DFT (r2SCAN) predicts that Sn2SiC3 (Imm2) has a hole mass (harmonic mean over directions) of 0.338 m_e, a highest zone-centre vibration of the computed cell of 783.6 cm⁻¹ and an energy of mixing from SiC and SnC in the F-43m structure of 62.79 meV/atom.